Simulation summary

Calculations on a Ge vacancy near the interface of HfO2/SiO2 on Si0.5Ge0.5(001) strained to Si (1.7 Å into the Si0.5Ge0.5 from interface 1, the upper (001) face of Si0.5Ge0.5 against SiO2, at a site bonded to 4 Si) with HSE (remark: one site in one model; includes a wider rearrangement of the stack; this method missed its lab check) yield a vertical charge transition level above the Si$_{0.5}$Ge$_{0.5}$ VBM (charge 0 → -1) of 0.43 eV, an ionic relaxation energy in charge state -1 after a vertical transition from charge state 0 of 0.19 eV, a vertical charge transition level above the Si$_{0.5}$Ge$_{0.5}$ VBM (charge -1 → 0) of 0.04 eV, an ionic relaxation energy in charge state 0 after a vertical transition from charge state -1 of 0.20 eV and a mass-weighted structural difference between the equilibrium geometries in charge states 0 and -1 of 2.6 amu^½ Å.
With HSE, we obtain for V_Si near the interface of Si$_{0.5}$Ge$_{0.5}$ grown pseudomorphically on Si(001) (7.5 Å into the Si from interface 1, at a site bonded to 4 Si) (remark: one site in one model; this method missed its lab check) a vertical charge transition level above the Si$_{0.5}$Ge$_{0.5}$ VBM (charge 0 → -1) of 0.45 eV, an ionic relaxation energy in charge state -1 after a vertical transition from charge state 0 of 0.22 eV, a vertical charge transition level above the Si$_{0.5}$Ge$_{0.5}$ VBM (charge -1 → 0) of 0.07 eV, an ionic relaxation energy in charge state 0 after a vertical transition from charge state -1 of 0.15 eV and a mass-weighted structural difference between the equilibrium geometries in charge states 0 and -1 of 3.5 amu^½ Å.